First-principles data

Compound, Space group, System, Theory, Result
Zr5AgBi3, P63/mcm, (0001) surface, DFT-r2SCAN, E_vac − EF 3.30 eV
Cu2Te3, "C2/m, #12", (112) surface plane, r²SCAN+rVV10, surface energy γ 0.39 J/m2